Simulation summary

[r2SCAN+rVV10] 2-atom Pd cluster on TiN(111) capped by 1 ML F occupying the N sites of the following layer, lowest flat-lying form (remark: an idealized termination): shortest Pd-Pd internuclear distance in the cluster = 2.45 Å, shortest adsorbate–F(surface) distance = 2.53 Å, Q_Bader of the cluster = 0.12 e, net spin magnetization of the cluster by Hirshfeld partitioning = 1.8 μB, adhesion energy relative to the free cluster frozen in its supported geometry (positive = bound) = 0.49 eV
[r2SCAN+rVV10] Pd_2 cluster on the clean wurtzite ZnO(10-10) surface, lowest flat-lying form: shortest Pd-Pd internuclear distance in the cluster = 2.52 Å, shortest adsorbate–O(surface) distance = 2.12 Å, Q_Bader of the cluster = 0.16 e, net spin magnetization of the cluster by Hirshfeld partitioning = 1.6 μB, adhesion energy relative to the free cluster frozen in its supported geometry (positive = bound) = 3.59 eV